Q: What does PET-OMAD-S (machine-learned potential) give for Cs3KS2 in P-4m2?
A: The K$_0$ is 18 GPa.